Q: What does PET-OMAD-S (machine-learned potential) give for a neutral Te antisite on the S site in ordered HgS0.25Te0.75 (Pmm2) (32-site supercell, all Δμ = 0 relative to the elemental phases)?
A: The formation energy is 0.05 eV.

Task: estimate the PBEsol result for a neutral Sn vacancy in SnSi2O6 (C2) (36-atom cell, from the pure elements).
Answer: formation energy 12.12 eV

Q: What does WC give for a neutral Ba vacancy in Ba2ZrTiO6 (Fm-3m) (40-atom cell, from the pure elements) (remark: doubtful: it includes the strain energy of another functional's geometry)?
A: The formation energy is 9.34 eV.

Q: What does PBE give for a neutral O vacancy (5-fold site) in V2MgO6 (C2/m) (27-site supercell, all Δμ = 0 relative to the elemental phases)?
A: The formation energy is 4.12 eV.

Q: What does r²SCAN+rVV10 give for a neutral In-on-Sc antisite (site 2 of 2) in Sc4InN5 (R-3m) (30-atom cell, from the pure elements) (remark: doubtful: it includes the strain energy of another functional's geometry)?
A: The formation energy is 4.60 eV.

Task: estimate the LDA result for a neutral C interstitial in MoSi3C4 (P3m1) (32-atom cell, from the pure elements) (remark: doubtful: it includes the strain energy of another functional's geometry).
Answer: formation energy 1.73 eV

Q: What does spline MEAM (force field) give for a neutral Ta self-interstitial in Ta (Im-3m) (32-site supercell, all Δμ = 0 relative to the elemental phases)?
A: The formation energy is 8.35 eV.

Q: What does PW91 give for a neutral Ge vacancy (site 1 of 5) in ordered Si0.5Ge2.5N4 (Pm) (28-site supercell, all Δμ = 0 relative to the elemental phases) (remark: doubtful: it includes the strain energy of another functional's geometry)?
A: The formation energy is 8.68 eV.

Task: estimate the PBE result for a neutral As vacancy (5-fold site) in TaAs2 (C2/m) (in-plane strain: -0.8% biaxial, plane: (010), cell size: 36 atoms, μ_As at the As-rich limit) (remark: doubtful: it includes the strain energy of another functional's geometry).
Answer: formation energy 2.77 eV

Task: estimate the PBEsol result for a neutral B vacancy in Re7B3 (P63mc) (40-atom cell, B-rich).
Answer: formation energy 1.25 eV

Task: estimate the PBE+D3(BJ) result for a neutral In vacancy (site 3 of 4) in In4TeSe2S (R3m) (32-site supercell, all Δμ = 0 relative to the elemental phases).
Answer: formation energy 2.52 eV

Task: estimate the PBEsol result for a neutral Pd antisite on the Au site in AuPd (R-3m) (supercell of 32 atoms, under gold-rich conditions).
Answer: formation energy 0.29 eV

Task: estimate the SevenNet-l3i5 (machine-learned potential) result for a neutral Al vacancy in AlCo (R-3m) (supercell of 32 atoms, under aluminum-rich conditions).
Answer: formation energy 2.37 eV

Task: estimate the rSCAN result for neutral N at an interstitial site in CrTiC2 (R-3m) (28-site supercell, all Δμ = 0 relative to the elemental phases) (remark: doubtful: it includes the strain energy of another functional's geometry).
Answer: formation energy 4.02 eV

Q: What does rVV10 give for a neutral Se antisite on the Mo site in MoTiSe2Te2 (P3m1) (24-site supercell, all Δμ = 0 relative to the elemental phases) (remark: doubtful: it includes the strain energy of another functional's geometry)?
A: The formation energy is 3.80 eV.

Q: What does PBE give for a neutral N vacancy (site 1 of 4) in GeSi2N4 (Cc) (28-site supercell, all Δμ = 0 relative to the elemental phases) (remark: doubtful: it includes the strain energy of another functional's geometry)?
A: The formation energy is 3.85 eV.